amorphous InGaZnO4 (cooled at 3 K/ps), O atom (bonded to 2 In and 2 Ga; 2.80 Å from the defect) at interstitial H (charge +1; as a hydroxyl; nearest metals Zn at 2.4 Å, In at 2.6 Å, In at 2.7 Å, In at 2.8 Å and In at 2.8 Å) by r2SCAN meta-GGA (remark: such values missed their lab check; a learned potential made the glass) -> ¹⁷O C_Q -1.47 MHz, asymmetry ηQ of the quadrupole coupling tensor 0.18
amorphous mixed oxide of indium, gallium and zinc in the atomic proportions 5:1:6, O atom (bonded to 2 In and 2 Zn; 3.21 Å from the defect) at interstitial H (charge +1; as a hydroxyl; nearest metals Zn at 2.6 Å, Ga at 2.7 Å, Zn at 2.8 Å, Zn at 2.8 Å and In at 2.9 Å) by HSE06 on r²SCAN geometries (remark: such values missed their lab check; a learned potential made the glass) -> ¹⁷O C_Q 3.27 MHz